Computed values

SmCo2Ni2Sb (space group Cmmm), (010) surface by RPBE (remark: on the Ni side of (010), nearest to Co) => dissociative adsorption barrier of gas-phase CO (RPBE) 0.86 eV, activation barrier E_a for CO(ads) dissociation calculated with the RPBE functional 2.37 eV, RPBE transition-state energy for CO dissociation 0.86 eV, DFT-RPBE energy of side-by-side CO dissociation products -0.75 eV